Relaxed structures from a DFT study of As on O's site at the threading edge (a-type) dislocation in ZnO (P63mc)

They can include metastable forms and reference structures, such as a clean host or a free molecule. Learned potentials proposed many of the starting structures, and made any amorphous part.

The defect in the perfect supercell (AsO335Zn336, charge +2, net moment 1 μB), relaxed in r2SCAN:
672
Lattice="17.7938 -19.6126 0 21.0291 19.6126 0 0 0 10.4225" pbc="T T T"
Zn 21.073 -12.089 0.044
Zn 24.292 -12.129 0.028
Zn 19.425 -9.309 -0.001
Zn 22.669 -9.318 0.001
Zn 6.478 -3.742 0.005
Zn 33.95 -0.958 0
Zn 37.183 -0.994 0.045
Zn 8.104 -0.937 0.013
Zn 9.726 1.866 0.006
Zn 8.125 4.672 0.022
Zn 17.785 15.849 0.003
Zn 21.029 15.849 0.028
Zn 24.276 15.849 0.021
Zn 22.722 -14.932 0.07
Zn 1.645 -1.001 0.07
Zn 4.876 -0.948 0.051
Zn 3.263 1.852 0.117
Zn 6.499 1.859 0.051
Zn 17.811 -17.986 0.304
Zn 19.639 -14.828 0.302
As 17.27 -15.573 0.372
O 11.323 -12.142 1.924
O 16.184 -9.352 1.94
O 9.7 -9.339 1.944
O 12.938 -9.347 1.946
O 14.562 -6.545 1.946
O 16.181 -3.74 1.947
O 19.416 -3.739 1.946
O 22.652 -3.736 1.946
O 25.888 -3.734 1.947
O 29.122 -3.735 1.95
O 17.798 -0.937 1.944
O 21.033 -0.936 1.941
O 24.269 -0.934 1.94
O 27.505 -0.933 1.942
O 16.182 1.866 1.948
O 19.415 1.866 1.941
O 22.649 1.866 1.938
O 25.885 1.868 1.938
O 29.125 1.87 1.94
O 32.367 1.868 1.939
O 17.797 4.668 1.945
O 21.028 4.669 1.941
O 24.261 4.67 1.939
O 27.496 4.671 1.939
O 30.739 4.676 1.942
O 19.411 7.47 1.947
O 22.643 7.471 1.945
O 25.876 7.472 1.942
O 29.112 7.473 1.94
O 27.494 10.271 1.949
O 16.493 -15.126 2.009
O 22.698 -14.94 2.044
O 14.596 -12.181 1.954
O 17.82 -12.173 1.97
O 21.055 -12.137 2.017
O 24.277 -12.139 2.003
O 19.426 -9.346 1.975
O 22.661 -9.335 1.978
O 25.89 -9.338 1.969
O 8.085 -6.539 1.958
O 11.321 -6.538 1.951
O 17.799 -6.544 1.951
O 21.036 -6.539 1.957
O 24.273 -6.535 1.957
O 27.505 -6.536 1.955
O 30.738 -6.539 1.955
O 6.473 -3.741 1.983
O 9.707 -3.736 1.966
O 12.945 -3.739 1.952
O 32.356 -3.738 1.96
O 1.641 -0.979 2.045
O 37.213 -0.958 2.018
O 4.863 -0.946 2.027
O 8.095 -0.936 1.991
O 11.33 -0.936 1.966
O 14.564 -0.937 1.951
O 30.742 -0.932 1.951
O 33.982 -0.941 1.976
O 6.489 1.867 2.028
O 9.718 1.867 1.984
O 12.949 1.866 1.96
O 35.629 1.861 1.971
O 8.115 4.673 1.999
O 11.338 4.671 1.97
O 14.566 4.669 1.954
O 34.023 4.658 1.953
O 9.716 7.473 1.975
O 12.947 7.471 1.959
O 16.179 7.47 1.951
O 11.329 10.274 1.96
O 14.561 10.271 1.955
O 17.794 10.271 1.955
O 21.027 10.271 1.955
O 24.26 10.271 1.954
O 16.177 13.07 1.96
O 19.411 13.07 1.969
O 22.645 13.069 1.973
O 25.881 13.066 1.967
O 17.796 15.865 1.979
O 21.031 15.867 2.003
O 24.271 15.855 1.998
O 3.269 1.849 2.091
O 17.863 -17.854 2.283
O 19.536 -14.95 2.275
Zn 12.921 -13.064 2.548
Zn 14.57 -15.913 2.576
Zn 16.213 -13.068 2.575
Zn 11.307 -10.267 2.57
Zn 14.559 -10.254 2.56
Zn 17.802 -10.255 2.574
Zn 24.285 -10.261 2.612
Zn 27.513 -10.269 2.597
Zn 21.055 -10.246 2.622
Zn 9.702 -7.468 2.579
Zn 12.939 -7.46 2.573
Zn 16.18 -7.465 2.574
Zn 19.421 -7.456 2.587
Zn 22.66 -7.455 2.591
Zn 25.892 -7.465 2.588
Zn 29.121 -7.472 2.584
Zn 4.869 -4.692 2.613
Zn 8.097 -4.676 2.597
Zn 11.329 -4.665 2.583
Zn 14.565 -4.667 2.574
Zn 17.8 -4.664 2.574
Zn 21.036 -4.661 2.577
Zn 24.271 -4.662 2.577
Zn 27.502 -4.668 2.578
Zn 30.731 -4.676 2.582
Zn 6.498 -1.886 2.629
Zn 9.723 -1.871 2.602
Zn 12.953 -1.869 2.583
Zn 16.184 -1.867 2.574
Zn 19.417 -1.865 2.571
Zn 22.65 -1.864 2.57
Zn 25.883 -1.866 2.57
Zn 29.114 -1.87 2.574
Zn 32.343 -1.88 2.588
Zn 35.576 -1.902 2.623
Zn 8.123 0.924 2.629
Zn 11.344 0.93 2.598
Zn 14.571 0.932 2.58
Zn 17.8 0.933 2.572
Zn 21.031 0.933 2.567
Zn 24.263 0.934 2.566
Zn 27.496 0.934 2.566
Zn 30.729 0.931 2.572
Zn 33.958 0.919 2.575
Zn 9.741 3.732 2.614
Zn 12.959 3.733 2.59
Zn 16.184 3.733 2.577
Zn 19.413 3.733 2.57
Zn 22.642 3.733 2.567
Zn 25.871 3.734 2.566
Zn 29.102 3.734 2.566
Zn 32.335 3.727 2.558
Zn 8.115 6.543 2.621
Zn 11.339 6.538 2.597
Zn 14.566 6.535 2.583
Zn 17.796 6.533 2.576
Zn 21.025 6.533 2.572
Zn 24.256 6.534 2.57
Zn 27.486 6.538 2.568
Zn 30.718 6.546 2.567
Zn 12.947 9.337 2.586
Zn 16.177 9.334 2.582
Zn 19.409 9.332 2.58
Zn 22.641 9.332 2.579
Zn 25.873 9.335 2.577
Zn 29.106 9.341 2.573
Zn 14.557 12.133 2.585
Zn 17.791 12.129 2.59
Zn 21.026 12.128 2.594
Zn 24.263 12.13 2.593
Zn 27.5 12.134 2.587
Zn 16.168 14.926 2.594
Zn 19.408 14.921 2.612
Zn 22.651 14.92 2.62
Zn 22.683 -13.064 2.661
Zn 19.456 -13.013 2.697
Zn 3.275 -1.92 2.66
Zn 4.916 0.9 2.681
Zn 37.174 0.864 2.699
Zn 6.538 3.729 2.66
Zn 21.037 17.71 2.662
Zn 21.193 -15.93 2.768
Zn 1.747 0.818 2.77
Zn 18.075 -16.042 3
O 12.923 -13.065 4.516
O 11.32 -10.269 4.545
O 14.561 -10.247 4.53
O 12.941 -7.459 4.548
O 19.414 -1.868 4.548
O 22.648 -1.868 4.547
O 25.882 -1.869 4.547
O 17.797 0.932 4.549
O 21.03 0.932 4.545
O 24.263 0.932 4.543
O 27.497 0.931 4.543
O 30.732 0.93 4.55
O 19.411 3.734 4.547
O 22.643 3.733 4.544
O 25.874 3.733 4.542
O 29.104 3.732 4.541
O 32.331 3.722 4.529
O 21.027 6.536 4.549
O 24.26 6.536 4.547
O 27.493 6.537 4.544
O 30.729 6.538 4.542
O 29.115 9.34 4.549
O 14.57 -15.878 4.559
O 16.183 -13.083 4.557
O 22.655 -13.084 4.639
O 17.796 -10.263 4.553
O 21.038 -10.269 4.598
O 24.268 -10.276 4.589
O 27.502 -10.275 4.574
O 9.706 -7.468 4.555
O 16.18 -7.467 4.552
O 19.416 -7.467 4.563
O 22.651 -7.468 4.568
O 25.884 -7.473 4.566
O 29.117 -7.474 4.561
O 4.862 -4.675 4.589
O 8.094 -4.669 4.574
O 11.327 -4.663 4.559
O 14.563 -4.667 4.551
O 17.798 -4.668 4.552
O 21.032 -4.668 4.554
O 24.267 -4.669 4.554
O 27.5 -4.671 4.555
O 30.733 -4.672 4.559
O 3.252 -1.88 4.636
O 6.482 -1.872 4.605
O 9.713 -1.866 4.578
O 12.948 -1.867 4.561
O 16.181 -1.868 4.551
O 29.116 -1.87 4.552
O 32.349 -1.872 4.564
O 35.587 -1.876 4.6
O 8.101 0.931 4.606
O 11.333 0.932 4.575
O 14.565 0.933 4.558
O 33.962 0.929 4.554
O 6.491 3.73 4.636
O 9.719 3.732 4.591
O 12.949 3.733 4.567
O 16.18 3.734 4.554
O 8.095 6.534 4.599
O 11.328 6.536 4.574
O 14.561 6.536 4.56
O 17.794 6.536 4.553
O 12.942 9.337 4.563
O 16.177 9.338 4.559
O 19.411 9.339 4.558
O 22.645 9.339 4.557
O 25.879 9.339 4.554
O 14.557 12.138 4.562
O 17.794 12.14 4.567
O 21.029 12.14 4.572
O 24.265 12.14 4.57
O 27.502 12.14 4.564
O 16.174 14.938 4.571
O 19.414 14.942 4.59
O 22.652 14.94 4.598
O 21.041 17.744 4.64
O 21.079 -15.905 4.733
O 19.441 -13.057 4.663
O 1.669 0.906 4.736
O 4.871 0.926 4.657
O 37.203 0.901 4.665
O 17.812 -15.886 4.933
Zn 14.512 -12.1 5.111
Zn 33.911 4.689 5.113
Zn 16.103 -14.9 5.233
Zn 11.293 -12.125 5.175
Zn 17.82 -12.099 5.184
Zn 24.294 -12.13 5.234
Zn 9.693 -9.331 5.177
Zn 12.925 -9.316 5.167
Zn 16.177 -9.317 5.184
Zn 19.421 -9.316 5.198
Zn 22.668 -9.319 5.213
Zn 25.896 -9.333 5.204
Zn 8.087 -6.538 5.192
Zn 11.318 -6.526 5.181
Zn 14.559 -6.524 5.178
Zn 17.799 -6.523 5.183
Zn 21.038 -6.524 5.189
Zn 24.274 -6.528 5.191
Zn 27.504 -6.536 5.188
Zn 30.734 -6.543 5.188
Zn 6.482 -3.747 5.218
Zn 9.712 -3.734 5.198
Zn 12.948 -3.73 5.185
Zn 16.182 -3.728 5.179
Zn 19.416 -3.728 5.179
Zn 22.651 -3.729 5.179
Zn 25.884 -3.733 5.18
Zn 29.114 -3.739 5.183
Zn 32.345 -3.748 5.192
Zn 33.954 -0.952 5.199
Zn 8.107 -0.94 5.226
Zn 11.337 -0.934 5.199
Zn 14.568 -0.931 5.184
Zn 17.799 -0.931 5.177
Zn 21.031 -0.931 5.174
Zn 24.263 -0.933 5.173
Zn 27.494 -0.936 5.175
Zn 30.723 -0.942 5.182
Zn 35.564 1.825 5.186
Zn 9.73 1.866 5.219
Zn 12.956 1.868 5.195
Zn 16.184 1.868 5.181
Zn 19.414 1.868 5.175
Zn 22.644 1.867 5.172
Zn 25.874 1.866 5.171
Zn 29.103 1.864 5.171
Zn 32.331 1.857 5.183
Zn 8.127 4.674 5.237
Zn 11.345 4.671 5.205
Zn 14.57 4.67 5.188
Zn 17.797 4.668 5.179
Zn 21.026 4.668 5.174
Zn 24.254 4.668 5.171
Zn 27.48 4.669 5.169
Zn 30.704 4.671 5.163
Zn 9.725 7.476 5.21
Zn 12.951 7.471 5.193
Zn 16.18 7.469 5.185
Zn 19.41 7.468 5.181
Zn 22.641 7.467 5.179
Zn 25.87 7.469 5.176
Zn 29.098 7.474 5.173
Zn 11.331 10.274 5.194
Zn 14.561 10.268 5.189
Zn 17.793 10.266 5.189
Zn 21.026 10.265 5.189
Zn 24.259 10.266 5.188
Zn 27.492 10.27 5.183
Zn 16.173 13.062 5.194
Zn 19.41 13.06 5.204
Zn 22.647 13.059 5.207
Zn 25.884 13.061 5.202
Zn 17.785 15.85 5.214
Zn 21.032 15.848 5.234
Zn 24.277 15.846 5.236
Zn 17.806 -17.896 5.318
Zn 19.549 -14.878 5.318
Zn 22.717 -14.931 5.31
Zn 21.08 -12.102 5.275
Zn 1.643 -0.999 5.311
Zn 4.879 -0.956 5.262
Zn 37.196 -0.996 5.277
Zn 6.506 1.859 5.262
Zn 3.293 1.837 5.363
O 14.47 -12.073 7.085
O 12.908 -9.306 7.143
O 22.647 1.866 7.149
O 25.881 1.867 7.148
O 29.115 1.867 7.15
O 24.253 4.671 7.149
O 27.477 4.675 7.146
O 30.69 4.681 7.139
O 33.869 4.713 7.087
O 29.093 7.481 7.149
O 11.287 -12.121 7.151
O 17.866 -12.098 7.161
O 24.272 -12.142 7.212
O 9.684 -9.325 7.154
O 16.177 -9.345 7.165
O 19.433 -9.322 7.176
O 22.661 -9.335 7.189
O 25.889 -9.339 7.181
O 8.077 -6.529 7.169
O 11.308 -6.521 7.157
O 14.559 -6.535 7.156
O 17.799 -6.538 7.161
O 21.041 -6.531 7.167
O 24.274 -6.535 7.168
O 27.505 -6.538 7.166
O 30.737 -6.542 7.166
O 6.466 -3.731 7.195
O 9.7 -3.727 7.175
O 12.943 -3.733 7.163
O 16.18 -3.736 7.157
O 19.416 -3.737 7.157
O 22.654 -3.734 7.157
O 25.888 -3.735 7.157
O 29.121 -3.737 7.161
O 32.352 -3.747 7.17
O 33.966 -0.958 7.177
O 4.851 -0.928 7.239
O 8.087 -0.93 7.202
O 11.326 -0.933 7.177
O 14.563 -0.934 7.162
O 17.798 -0.935 7.155
O 21.032 -0.935 7.152
O 24.268 -0.934 7.151
O 27.502 -0.935 7.152
O 30.737 -0.936 7.16
O 35.588 1.787 7.164
O 6.468 1.868 7.239
O 9.708 1.868 7.196
O 12.945 1.867 7.172
O 16.18 1.867 7.159
O 19.413 1.866 7.152
O 32.358 1.871 7.163
O 8.093 4.67 7.214
O 11.329 4.669 7.182
O 14.562 4.669 7.165
O 17.794 4.669 7.156
O 21.025 4.669 7.152
O 9.711 7.47 7.187
O 12.945 7.47 7.171
O 16.177 7.47 7.162
O 19.409 7.471 7.158
O 22.639 7.472 7.156
O 25.868 7.475 7.153
O 11.327 10.271 7.171
O 14.56 10.27 7.166
O 17.793 10.271 7.166
O 21.025 10.273 7.167
O 24.256 10.275 7.165
O 27.486 10.279 7.16
O 16.177 13.069 7.171
O 19.411 13.072 7.181
O 22.643 13.075 7.185
O 25.875 13.077 7.179
O 17.795 15.866 7.191
O 21.03 15.873 7.212
O 24.262 15.878 7.213
O 17.779 -17.749 7.321
O 16.058 -14.872 7.321
O 19.41 -14.927 7.321
O 22.642 -14.944 7.284
O 21.043 -12.139 7.25
O 1.615 -0.926 7.285
O 37.209 -0.944 7.252
O 3.225 1.875 7.335
Zn 17.744 -15.846 7.365
Zn 16.156 -12.792 7.626
Zn 35.337 3.616 7.63
Zn 12.891 -13.046 7.767
Zn 24.283 -10.263 7.822
Zn 27.511 -10.271 7.808
Zn 11.296 -10.246 7.776
Zn 14.516 -10.201 7.783
Zn 17.819 -10.204 7.817
Zn 21.049 -10.241 7.826
Zn 9.695 -7.457 7.789
Zn 22.66 -7.455 7.802
Zn 25.891 -7.466 7.799
Zn 29.12 -7.475 7.796
Zn 12.926 -7.434 7.782
Zn 16.177 -7.45 7.785
Zn 19.425 -7.44 7.798
Zn 4.859 -4.679 7.822
Zn 8.091 -4.667 7.807
Zn 11.322 -4.653 7.793
Zn 14.563 -4.658 7.787
Zn 17.799 -4.659 7.786
Zn 21.037 -4.655 7.788
Zn 24.27 -4.662 7.788
Zn 27.501 -4.67 7.789
Zn 30.728 -4.681 7.794
Zn 6.485 -1.874 7.839
Zn 9.716 -1.864 7.812
Zn 12.95 -1.863 7.795
Zn 16.183 -1.863 7.785
Zn 19.416 -1.863 7.782
Zn 22.649 -1.863 7.781
Zn 25.881 -1.867 7.781
Zn 29.11 -1.873 7.786
Zn 32.332 -1.892 7.8
Zn 35.569 -1.899 7.828
Zn 8.107 0.931 7.839
Zn 11.338 0.934 7.809
Zn 14.568 0.934 7.792
Zn 17.798 0.934 7.783
Zn 21.029 0.934 7.779
Zn 24.26 0.933 7.777
Zn 27.489 0.93 7.778
Zn 30.715 0.926 7.782
Zn 33.923 0.881 7.817
Zn 9.727 3.735 7.824
Zn 12.954 3.734 7.801
Zn 16.182 3.734 7.788
Zn 19.41 3.733 7.781
Zn 22.637 3.733 7.778
Zn 25.86 3.732 7.776
Zn 29.074 3.732 7.775
Zn 32.268 3.737 7.781
Zn 8.11 6.541 7.833
Zn 11.337 6.537 7.808
Zn 14.565 6.535 7.794
Zn 17.794 6.534 7.787
Zn 21.023 6.533 7.783
Zn 24.251 6.535 7.781
Zn 27.476 6.539 7.778
Zn 30.695 6.546 7.773
Zn 12.946 9.336 7.797
Zn 16.177 9.333 7.793
Zn 19.409 9.332 7.792
Zn 22.64 9.334 7.79
Zn 25.869 9.338 7.787
Zn 29.097 9.347 7.782
Zn 14.557 12.132 7.796
Zn 17.791 12.13 7.801
Zn 21.027 12.13 7.805
Zn 24.261 12.133 7.804
Zn 27.494 12.141 7.797
Zn 16.168 14.925 7.805
Zn 19.409 14.923 7.823
Zn 22.649 14.926 7.832
Zn 21.052 -15.875 7.946
Zn 22.679 -13.06 7.874
Zn 19.439 -13.037 7.901
Zn 3.253 -1.887 7.864
Zn 1.627 0.916 7.947
Zn 4.879 0.922 7.895
Zn 37.187 0.894 7.903
Zn 6.501 3.732 7.864
Zn 21.031 17.712 7.874
Zn 15.653 -14.632 9.475
O 16.069 -12.777 9.616
O 35.289 3.685 9.622
O 12.923 -13.064 9.753
O 11.308 -10.255 9.755
O 17.807 -10.258 9.789
O 21.035 -10.261 9.804
O 24.267 -10.276 9.8
O 27.501 -10.276 9.785
O 14.516 -10.179 9.757
O 9.701 -7.461 9.767
O 16.181 -7.455 9.761
O 19.417 -7.462 9.776
O 22.651 -7.467 9.78
O 25.883 -7.474 9.777
O 29.117 -7.475 9.773
O 12.928 -7.428 9.759
O 4.86 -4.673 9.799
O 8.091 -4.664 9.785
O 11.322 -4.65 9.77
O 14.563 -4.66 9.764
O 17.799 -4.664 9.763
O 21.033 -4.666 9.766
O 24.266 -4.669 9.766
O 27.499 -4.673 9.766
O 30.732 -4.674 9.771
O 3.255 -1.877 9.841
O 6.478 -1.866 9.816
O 9.711 -1.861 9.789
O 12.947 -1.864 9.772
O 16.181 -1.866 9.763
O 19.414 -1.867 9.759
O 22.648 -1.868 9.758
O 25.881 -1.87 9.759
O 29.113 -1.873 9.763
O 32.347 -1.875 9.777
O 35.58 -1.877 9.805
O 8.095 0.934 9.816
O 11.331 0.934 9.786
O 14.564 0.934 9.769
O 17.796 0.933 9.76
O 21.028 0.932 9.756
O 24.26 0.931 9.755
O 27.492 0.928 9.756
O 30.723 0.924 9.758
O 33.965 0.919 9.79
O 6.492 3.726 9.841
O 9.718 3.732 9.8
O 12.948 3.734 9.777
O 16.179 3.734 9.765
O 19.409 3.734 9.758
O 22.638 3.733 9.755
O 25.862 3.731 9.753
O 29.073 3.727 9.752
O 32.254 3.727 9.755
O 8.091 6.534 9.81
O 11.327 6.536 9.785
O 14.56 6.536 9.771
O 17.793 6.537 9.764
O 21.025 6.537 9.761
O 24.256 6.537 9.758
O 27.485 6.538 9.756
O 30.711 6.542 9.752
O 12.941 9.337 9.774
O 16.176 9.338 9.77
O 19.41 9.339 9.769
O 22.643 9.339 9.768
O 25.875 9.341 9.765
O 29.107 9.344 9.76
O 14.557 12.138 9.773
O 17.794 12.141 9.778
O 21.029 12.142 9.783
O 24.263 12.142 9.782
O 27.499 12.143 9.774
O 16.173 14.938 9.782
O 19.413 14.943 9.801
O 22.649 14.944 9.809
O 21.036 -15.868 9.932
O 19.421 -13.083 9.885
O 22.649 -13.078 9.851
O 1.614 0.926 9.933
O 4.854 0.937 9.871
O 37.219 0.932 9.887
O 21.033 17.745 9.852
Zn 11.271 -12.113 10.37
Zn 17.769 -12.117 10.407
Zn 14.445 -12.002 10.412
Zn 9.679 -9.323 10.389
Zn 12.886 -9.271 10.394
Zn 16.174 -9.309 10.383
Zn 25.895 -9.333 10.415
Zn 8.081 -6.533 10.403
Zn 11.305 -6.508 10.397
Zn 14.56 -6.518 10.39
Zn 17.8 -6.519 10.396
Zn 21.04 -6.521 10.402
Zn 24.274 -6.528 10.402
Zn 27.503 -6.537 10.4
Zn 30.734 -6.544 10.4
Zn 32.343 -3.75 10.405
Zn 9.707 -3.727 10.411
Zn 12.947 -3.726 10.397
Zn 16.183 -3.725 10.391
Zn 19.417 -3.726 10.391
Zn 22.652 -3.729 10.392
Zn 25.883 -3.734 10.392
Zn 29.113 -3.741 10.395
Zn 11.337 -0.932 10.411
Zn 14.568 -0.93 10.396
Zn 17.8 -0.93 10.389
Zn 21.031 -0.931 10.386
Zn 24.263 -0.933 10.385
Zn 27.492 -0.938 10.387
Zn 30.72 -0.945 10.395
Zn 12.955 1.869 10.405
Zn 16.184 1.869 10.393
Zn 19.413 1.868 10.386
Zn 22.643 1.867 10.383
Zn 25.871 1.864 10.383
Zn 29.098 1.86 10.384
Zn 32.325 1.856 10.382
Zn 35.557 1.878 10.408
Zn 11.344 4.671 10.416
Zn 14.569 4.67 10.399
Zn 17.796 4.669 10.391
Zn 21.023 4.668 10.386
Zn 24.246 4.669 10.385
Zn 27.459 4.672 10.385
Zn 30.648 4.682 10.39
Zn 33.798 4.698 10.412
Zn 9.723 7.475 10.421
Zn 12.95 7.471 10.405
Zn 16.18 7.469 10.396
Zn 19.409 7.468 10.392
Zn 22.637 7.469 10.39
Zn 25.864 7.472 10.388
Zn 29.085 7.482 10.385
Zn 11.33 10.272 10.405
Zn 14.56 10.268 10.4
Zn 17.793 10.266 10.4
Zn 21.025 10.266 10.401
Zn 24.256 10.268 10.399
Zn 27.485 10.275 10.395
Zn 16.172 13.062 10.406
Zn 19.409 13.061 10.415
Zn 22.645 13.062 10.419
Zn 25.881 13.065 10.413
